formula; space group; method; color coordinate difference a* − b*
TiTaS4; P2/m, No. 10; r2SCAN; -21